1. β-Si3N4(0001) surface with 6.0 Cl atoms and 6.0 NH groups per nm², reaction Cl* + SiMe3(NMe2) → NMe2* + SiMe3Cl (SiMe3(NMe2) = (dimethylamino)trimethylsilane), 1.50 nm² cell: ωB97M-V//r2SCAN+rVV10 with a CCSD(T) cluster correction (remark: not checked against measurements) reaction energy from the separated reactants to the adsorbed products -0.65 eV, energy of the separated products relative to the separated reactants -0.29 eV, desorption energy of the gaseous by-product 0.36 eV
2. dissociation of an isolated CHCl2Br molecule into CCl2Br and H⁻ upon capture of a free electron: B2GP-PLYP-D3(BJ)//ωB97X-D3(BJ) (remark: not checked against measurements) thermochemical onset at 0 K 3.35 eV
3. decomposition of surface-bound CF2O to surface-bound CF2 and oxygen adatom on Mo(110): rev-vdW-DF2 O-C bond length in the transition state (breaking bond) 1.76 Å, rigid-slab imaginary frequency at the first-order saddle point, given as a positive number 415 cm-1, net charge on the adsorbate at the saddle point (Bader partitioning) -1.24 e, zero-point vibrational energy correction to the forward reaction barrier -0.03 eV
4. silicon [Fd-3m, #227], under a constant hydrostatic pressure of 4 GPa, in tension along [100], other stresses relaxed, stress and strain counted from the hydrostatic state: RPBE true stress at 15% elongation 20.5 GPa, true stress at 17.5% elongation 23.5 GPa, true stress at 20% elongation 26.0 GPa, true stress at 22.5% elongation 27.5 GPa, true stress at 25% elongation 28.0 GPa, true stress at 26.2% elongation 27.5 GPa
5. neutral loss of AsH3 on electron ionization of gaseous NbCl5(AsH3) (products: NbCl5⁺ + AsH3 + 2 e⁻): ωB97M-V//ωB97X-D3(BJ) (remark: not checked against measurements) thermochemical onset at 0 K 10.61 eV
6. a free-standing (100) film of 6 cation layers cut from polar orthorhombic (Pca21) ZrO2, polar axis c, 1×2 cell, bare, doped with 1 Si for Zr per 51 Å² cell, dopants in the second cation layer: r2SCAN+rVV10 (remark: this method missed its lab check; includes the doped film's leaving its phase; includes the doped film's leaving its phase with the dopants in the middle) ΔE_seg of Si from the film centre (favourable if < 0) 0.003 eV per Si
7. gas-phase reaction Zr(OtBu)4 + H2O → Zr(OH)(OtBu)3 + tBuOH: PBE0-D3(BJ) (remark: not checked against measurements; the saddle lies below the separated products; the reactants first form a complex; the barrier from the reactants' complex may be much higher) ΔH‡ (298 K), one step, relative to separated reactants -13.1 kJ/mol, activation entropy at 298 K and 1 bar for a single step, relative to separated reactants -203 J/(mol K)
8. bare amorphous InGaZnO4, F atom (bonded to C; F-C 1.39 Å) of intact adsorbed hexafluorobutadiene, coverage 0.86 per nm²: HSE06 ΔSCF on r2SCAN+rVV10 geometries (remark: its lab check passed, but had no case like this; one small patch, and a learned potential made the glass; a bond of the surface opens) F 1s BE (vs. E_vac of the adsorbate-free surface, one-point calibration to experiment) 691.46 eV
9. a C dangling bond (backed by three Si) near the interface of SiO2 on the polar faces of 4H-SiC, 0.8 Å into the 4H-SiC from interface 2, the C face, (000-1), of 4H-SiC against SiO2, total charge 0, reaction: C• + H2 → C-H + H: LC-ωPBE (remark: one path at one site in one model; the H2 is bound to the site; the released atom ends up bonded, not free; the same calculation in HSE06 missed its lab check) EIS − E(DB⁰) − E(H2, gas) 1.19 eV, energy of the reaction-path end point relative to the neutral dangling bond and H2 at infinite separation 0.07 eV, asymptotic reaction energy (separated reactants to separated products) 0.09 eV
10. RhH(PF3)3(ads) → Rh(PF3)3(ads) + H(ads) on RhAl(110) with mixed Al/Rh termination: harmonic transition-state theory on rev-vdW-DF2 (remark: this method missed its lab check on barriers) log10(k1/s⁻¹), forward step, T = 200 °C 12.2, log10(k1/s⁻¹), forward step, T = 300 °C 12.4, log10(k1/s⁻¹), forward step, T = 400 °C 12.6, log10 of the reverse rate coefficient in s⁻¹ per surface site at 300 °C, for unit coverages of the reacting species 10.6
11. the reaction SiH3F* → SiH2F* + H* on W(110): harmonic transition-state theory on r2SCAN+rVV10//rev-vdW-DF2 (remark: the same calculation in rev-vdW-DF2 missed its lab check on barriers; it probably has a faster way to split) log10(k1/s⁻¹), forward step, T = 200 °C 12.7, log10(k1/s⁻¹), forward step, T = 300 °C 12.7, log10(k1/s⁻¹), forward step, T = 400 °C 12.8, log10 of the reverse rate coefficient in s⁻¹ per surface site at 300 °C, for unit coverages of the reacting species 9.3, reactive sticking coefficient at 300 °C (log10) 0.0
12. hydroxylated monoclinic HfO2(-111), with 2.3 terminal OH and 2.3 bridging OH per nm², surface Hf atom (bonded to 6 O and H; 1.9 Å below the adsorbate-free surface's top heavy atom; one of 2 alike) beside reacted B2H6 (rearranged), coverage 0.76 per nm²: r2SCAN ΔSCF on r2SCAN+rVV10 geometries (remark: its lab check passed, but had no case like this; its calibration, in a metal, may not carry over; other products may be lower; less sure for a transition metal in a compound) Hf 4f7/2 BE (vs. E_vac of the adsorbate-free surface, one-point calibration to experiment) 21.40 eV
13. [Pd(NH3)(H2O)3]2+ in water, square planar, singlet: B3LYP-D4/C-PCM with no outer waters maximum harmonic vibrational wavenumber 3777 cm-1
14. BaTaSe3 [P63/mmc], r2SCAN structure: PBEsol + Boltzmann transport with a constant mean free path (remark: the same calculation in r2SCAN missed its lab check; without dispersion, so weakly bound layers or chains may lie too far apart; so anisotropic that a polycrystal's value can lie far from the mean) 295 K Hall concentration (unsigned, from the mean Hall coefficient) 0.390 ×10²² cm⁻³, 295 K Hall mobility per nm of MFP 3.74 cm²/Vs
15. SnSr [Cmcm, #63], r2SCAN structure, axes c < a < b: r2SCAN+SOC + Boltzmann transport with a constant relaxation time (remark: the same calculation in r2SCAN missed its lab check on Hall coefficients for a constant mean free path; the mean Hall coefficient's sign depends on the scattering that is assumed; so anisotropic that a polycrystal's value can lie far from the mean) normal Hall coefficient at 295 K (low field along a, negative for n-type conduction) -8.20 ×10⁻¹⁰ m³/C, low-field ordinary Hall constant at 295 K for a field applied along the b direction (positive if hole-like) 15.1 ×10⁻¹⁰ m³/C, RH (ordinary, B → 0, B ∥ c, T = 295 K, negative if electron-like) 1.79 ×10⁻¹⁰ m³/C, directionally averaged low-field Hall coefficient R0 at T = 295 K 2.91 ×10⁻¹⁰ m³/C
16. gaseous PdBr, name: palladium monobromide: B2GP-PLYP-D3(BJ)//ωB97X-D3(BJ) (remark: not checked against measurements; includes a large, rough spin-orbit shift) IE_v 9.32 eV, adiabatic ionization energy 9.32 eV
17. Ni2Si [Pnma], randomly placed interstitial O atoms, 3.1 per 100 lattice sites, atoms at rest, averaged over directions: PBEsol + Kubo-Greenwood (remark: not checked against measurements) residual electrical resistivity 74.4 μΩ cm, ρ_res/c (c = defect concentration) 24 μΩ cm per % of sites
18. gas-phase dissociative electron attachment e⁻ + RhMe(CO)3 → RhMe(CO)2⁻ + CO: ωB97M-V//ωB97X-D3(BJ) (remark: not checked against measurements) thermochemical onset at 0 K 0.18 eV
19. aqueous [WO(OH)5]²⁻ ion, octahedral, doublet: ωB97M-V/SMD//B3LYP-D4 with no outer waters W charge in Knizia's intrinsic atomic orbital scheme 1.89 e, average OH ligand charge (IAO) -0.61 e, IAO charge on the oxo ligand -0.84 e, maximum hydrogen IAO charge 0.376 e, spin population on W 0.94
20. decomposition of surface-bound IrH(PF3)2 to surface-bound Ir(PF3)2 and hydrogen adatom on Ir(111): rev-vdW-DF2 Ir-H bond length in the transition state (breaking bond) 2.32 Å, rigid-slab imaginary frequency at the first-order saddle point, given as a positive number 145 cm-1, net charge on the adsorbate at the saddle point (Bader partitioning) -0.04 e, zero-point vibrational energy correction to the forward reaction barrier -0.03 eV
21. the gas-phase reaction Ca(thd)2 → Ca(thd) + thd, thd: 2,2,6,6-tetramethyl-3,5-heptanedionato: a collision-limit estimate on r2SCAN-D4//PBE0-D3(BJ) (remark: not checked against measurements) log₁₀ of the upper-bound high-pressure-limit rate coefficient in s⁻¹ at 200 °C -34.9, log₁₀ of the upper-bound high-pressure-limit rate coefficient in s⁻¹ at 300 °C -25.0, log₁₀ of the upper-bound high-pressure-limit rate coefficient in s⁻¹ at 400 °C -18.0
22. Pca2₁ ZrO2 with La on 6.25% and Nb on 6.25% of the cation sites, (001) film at +2% biaxial strain, one quasi-random Zr28La2Nb2O64 cell: r2SCAN+rVV10 volume per cation 35.51 Å3, mean polar displacement of the anions from their fluorite sites 0.243 Å, mean biaxial stress (tension positive) 7.0 GPa
23. isolated Cd⁰–Cs⁰ atom pair, lowest electronic state found, relative to the separate atoms: scalar-relativistic Hartree-Fock (remark: not checked against measurements) interatomic potential energy U(r) at r = 3.75 Å 0.225 eV
24. fully passivated Ge(100)-2×1 with one OH on each dimer atom along one side of the row and one H on each along the other, band of the antisymmetric C-H stretch of CH3 bonded to Si (6 modes per cell) at the reacting site after the step O-H* + SiMe3(NMe2) → O-SiMe3* + HNMe2, 1.3 nm² cell: rev-vdW-DF2 (remark: the product may have lower forms) average bond length for the stretching mode 1.103 Å